Computed values

With LDA (VWN), we obtain for AsSb (space group P6₃mc) a density of states within about 0.2 eV of the Fermi level of 0.369 states/eV per atom and a mean Fermi velocity of 4.010 10⁵ m/s. With vdW-DF-cx, we obtain for MnRu₂PtNi₄ (space group P4/mmm) a density of states within about 0.2 eV of the Fermi level of 1.481 states/eV per atom, a spin polarisation near the Fermi level of 14.30 % and a largest spin moment on one atom of 2.493 μB. Calculations on MnSi (space group Pm3̄m) with PBEsol yield a density of states within about 0.2 eV of the Fermi level of 0.969 states/eV per atom and a mean Fermi velocity of 3.949 10⁵ m/s. With HSE06, we obtain for B20 CrGe (space group P213) (spins tetrahedral) a density of states within about 0.2 eV of the Fermi level of 0.363 states/eV per atom and a largest spin moment on one atom of 2.590 μB. Calculations on CoAl₃ (space group P6₃/mmc) (+2.25% uniaxial strain along [0001]) with PBEsol yield a density of states within about 0.2 eV of the Fermi level of 0.222 states/eV per atom, an energy relative to the unstrained cell of 5.906 meV/atom and a uniaxial stress, positive in tension of 5.925 GPa. With r2SCAN, we obtain for Ta₄B₃P (space group R3̄m) (on the lattice of Ta4C3P) a density of states within about 0.2 eV of the Fermi level of 0.339 states/eV per atom. With PBEsol, we obtain for RhPd₂Pt₂ (space group C2/m) (on the lattice of RhNi2Pt2) a density of states within about 0.2 eV of the Fermi level of 1.552 states/eV per atom. With vdW-DF2, we obtain for In2CO (space group R-3m) (+0.8% biaxial strain in the (0001) plane) a density of states within about 0.2 eV of the Fermi level of 0.146 states/eV per atom. Calculations on Sc₂GaSb (space group Cmcm) (-2.4% uniaxial strain along [001]) with SOGGA yield a density of states within about 0.2 eV of the Fermi level of 0.518 states/eV per atom. Calculations on BaAgAl6 (space group P4/mmm) (on the lattice of BaAgZn6) with SOGGA yield a density of states within about 0.2 eV of the Fermi level of 0.271 states/eV per atom. With LDA, we obtain for ScTaMoIr (space group F4̄3m) (on the lattice of TiTaMoIr) a density of states within about 0.2 eV of the Fermi level of 0.899 states/eV per atom and a mean Fermi velocity of 3.448 10⁵ m/s. With LDA, we obtain for VZrInAl (space group P4mm) a density of states within about 0.2 eV of the Fermi level of 0.736 states/eV per atom. Calculations on YCuO3 (space group R-3c) (-0.8% biaxial strain in the (0001) plane) with HSE06 yield a density of states within about 0.2 eV of the Fermi level of 0.153 states/eV per atom, an energy relative to the unstrained cell of 1.490 meV/atom and a mean in-plane stress, positive in tension of -2.898 GPa. Calculations on Pd with r2SCAN yield a density of states within about 0.2 eV of the Fermi level of 2.184 states/eV per atom and a mean Fermi velocity of 2.894 10⁵ m/s. Calculations on CuAu-type NbIr (+1% uniaxial strain along [001]) with LDA yield a density of states within about 0.2 eV of the Fermi level of 0.852 states/eV per atom, a mean Fermi velocity of 6.080 10⁵ m/s and a uniaxial stress, positive in tension of 3.039 GPa. Calculations on Ni3Al2 (space group P4/mbm) (at 6 GPa) with LDA yield a density of states within about 0.2 eV of the Fermi level of 0.538 states/eV per atom.